Computed values

hydroxylated α-cristobalite SiO2(101) (single silanols, 4.9 OH/nm²), band of the O-H stretch of hydrogen-bonded OH bonded to Hf and Si (mixed with the O-H stretch of hydrogen-bonded OH bonded to Si; one mode per cell) at the reacting site after the step O-HfI3* + H2O → O-HfI2(OH)* + HI (earlier: HfI4 binds at O-H and loses I as HI), A_cell = 1.6 nm²
functional: rev-vdW-DF2
remark: such values missed their lab check in r2SCAN+rVV10; the product may have lower forms
ν̃_harm: 3356 cm-1